[HSE06 (partly with r2SCAN force constants) + T-matrix and Boltzmann transport] MgO (Fm-3m), Pd on the Mg site, +2 charge state, 1 × 10²⁰ defects per cm³, excluding phonon scattering by free carriers (remark: the same calculation in r2SCAN missed its lab check on dopants that give free carriers; the defect's scattering is probably a little low): reduction of the lattice thermal conductivity at 300 K = 25 %, added thermal resistivity at 300 K = 6.1 m K/kW
[PBEsol (partly with r2SCAN force constants) + T-matrix and Boltzmann transport] Si-I, Al at an interstitial site, 1 × 10²⁰ cm⁻³ defects in the +2 charge state, 1 unpaired electron each, excluding scattering by free carriers (remark: the same calculation in r2SCAN missed its lab check on dopants that give free carriers; leaves out scattering by the defect's spin or reorientation): reduction of the lattice thermal conductivity at 300 K = 30 %, added thermal resistivity at 300 K = 3.2 m K/kW